DFT results

When awaruite (Ni$_{3}$Fe) is calculated with PBE, the electronic density of states near the Fermi level (within about 0.2 eV) is 0.766 states/eV per atom, the spin polarisation in the vicinity of the Fermi level is -60.84 % and the maximum site-projected spin moment is 2.899 μB. In experiments on it, the ordered moment is 2.97 μB (Cu3Au type, for Fe, ordered, neutron diffraction). When WC-type TaN is calculated with LDA, the electronic density of states near the Fermi level (within about 0.2 eV) is 0.037 states/eV per atom. When TiW$_{5}$ (No. 65) is calculated with PBEsol, the electronic density of states near the Fermi level (within about 0.2 eV) is 0.484 states/eV per atom. We ran LDA on the (0001) surface of C40 NbSi2 (P6222) (4.4 Å film) and found that its electronic density of states near the Fermi level (within about 0.2 eV) is 0.555 states/eV per atom. When L12 PtNi$_{3}$ (111) (No. 221) (8.4 Å film) is calculated with LDA, the electronic density of states near the Fermi level (within about 0.2 eV) is 1.853 states/eV per atom, the spin polarisation in the vicinity of the Fermi level is -70.17 % and the maximum site-projected spin moment is 0.691 μB. We ran PBEsol on SrBi$_{3}$ (111) (No. 221) (14.4 Å film) and found that its electronic density of states near the Fermi level (within about 0.2 eV) is 0.611 states/eV per atom. When HfCoSi (110) (No. 216) (6.1 Å film) is calculated with PBE, the electronic density of states near the Fermi level (within about 0.2 eV) is 0.927 states/eV per atom and the maximum site-projected spin moment is 0.001 μB. We ran LDA on a film with its surfaces parallel to the (110) planes of CoSi$_{2}$ (about 8 Å thick) and found that its electronic density of states near the Fermi level (within about 0.2 eV) is 0.663 states/eV per atom. When CoCu (11$\bar{2}$0) (No. 187) (4.9 Å film) is calculated with PBE, the electronic density of states near the Fermi level (within about 0.2 eV) is 1.069 states/eV per atom, the spin polarisation in the vicinity of the Fermi level is -62.44 % and the maximum site-projected spin moment is 1.892 μB. We ran LDA (VWN) on the (110) surface of Mg2Pb (Fm-3m) (19.6 Å film) (remark: doubtful) and found that its electronic density of states near the Fermi level (within about 0.2 eV) is 0.077 states/eV per atom. We ran PBEsol on MoFePt$_{2}$ (110) (No. 123) (7.7 Å film) and found that its electronic density of states near the Fermi level (within about 0.2 eV) is 0.882 states/eV per atom and its maximum site-projected spin moment is 3.011 μB. We ran PBE on SiAl$_{2}$ (10$\bar{1}$0) (No. 164) (12.3 Å film) and found that its electronic density of states near the Fermi level (within about 0.2 eV) is 0.474 states/eV per atom. When HfSnS$_{4}$ (No. 12) is calculated with PBE+D3(BJ), the electronic density of states near the Fermi level (within about 0.2 eV) is 0.068 states/eV per atom. When TiB (001) (No. 62) (6.8 Å film) is calculated with PBE, the electronic density of states near the Fermi level (within about 0.2 eV) is 0.786 states/eV per atom. We ran PBEsol on a (10-10) film of WN (about 8 Å thick, with In for the outermost W) and found that its electronic density of states near the Fermi level (within about 0.2 eV) is 0.423 states/eV per atom. We ran PBE on a film with its surfaces parallel to the (110) planes of Al (about 7 Å thick, with In for the outermost Al) and found that its electronic density of states near the Fermi level (within about 0.2 eV) is 0.503 states/eV per atom. We ran r²SCAN on Mn$_{3}$Sn (0001) (No. 194) (6.5 Å film) and found that its electronic density of states near the Fermi level (within about 0.2 eV) is 0.834 states/eV per atom, its spin polarisation in the vicinity of the Fermi level is -40.55 % and its maximum site-projected spin moment is 3.819 μB. We ran r²SCAN on the (100) surface of D023 TiAl3 (I4/mmm) (5.8 Å film) and found that its electronic density of states near the Fermi level (within about 0.2 eV) is 0.575 states/eV per atom. We ran SCAN on a film with its surfaces parallel to the (100) planes of TaAs (about 9 Å thick, with Si for the outermost As) and found that its electronic density of states near the Fermi level (within about 0.2 eV) is 0.621 states/eV per atom. When a two-dimensional structure of ZrSnS$_{2}$Se$_{2}$ (No. 10) (1 layer) is calculated with PBE+rVV10L (remark: doubtful), the electronic density of states near the Fermi level (within about 0.2 eV) is 0.133 states/eV per atom. We ran PBE on PtPdSi (100) (No. 119) (6.1 Å film) (remark: doubtful) and found that its electronic density of states near the Fermi level (within about 0.2 eV) is 0.235 states/eV per atom. We ran optB88-vdW on the (010) surface of WZrSi2 (Pmc21) (14.9 Å film) and found that its electronic density of states near the Fermi level (within about 0.2 eV) is 0.590 states/eV per atom. We ran PW91 on HfTiN (100) (No. 31) (6.3 Å film) and found that its electronic density of states near the Fermi level (within about 0.2 eV) is 0.957 states/eV per atom. We ran PBE on the (11-20) surface of anti-CdI2-type Ti2O (P-3m1) (7.4 Å film) and found that its electronic density of states near the Fermi level (within about 0.2 eV) is 0.917 states/eV per atom. When LaNi$_{2}$P$_{2}$ (100) (No. 139) (8.0 Å film) is calculated with PBE, the electronic density of states near the Fermi level (within about 0.2 eV) is 0.708 states/eV per atom. When Au$_{3}$In$_{2}$Ga$_{4}$ (No. 164) is calculated with PBEsol, the electronic density of states near the Fermi level (within about 0.2 eV) is 0.324 states/eV per atom. We ran PBEsol on AgAl$_{3}$ (001) (No. 12) (4.8 Å film) and found that its electronic density of states near the Fermi level (within about 0.2 eV) is 0.366 states/eV per atom. We ran LDA on NbWMo2 (Cmm2) and found that its electronic density of states near the Fermi level (within about 0.2 eV) is 0.485 states/eV per atom and its average v$_{F}$ is 6.921 10⁵ m/s. We ran LDA on a two-dimensional structure of TiSnS$_{4}$ (No. 10) (3 layers) (remark: doubtful) and found that its electronic density of states near the Fermi level (within about 0.2 eV) is 0.195 states/eV per atom. We ran r2SCAN+rVV10 on NaMoSO (R3m) and found that its electronic density of states near the Fermi level (within about 0.2 eV) is 0.374 states/eV per atom and its average v$_{F}$ is 4.720 10⁵ m/s. We ran r²SCAN on a film with its surfaces parallel to the (100) planes of NbAsP (about 8 Å thick (on the ordered crystal's own axes), with Ge for the outermost As) and found that its electronic density of states near the Fermi level (within about 0.2 eV) is 0.435 states/eV per atom. When the (001) surface of MgHg2 (I4/mmm) (8.8 Å film) is calculated with PBEsol (remark: doubtful), the electronic density of states near the Fermi level (within about 0.2 eV) is 0.453 states/eV per atom.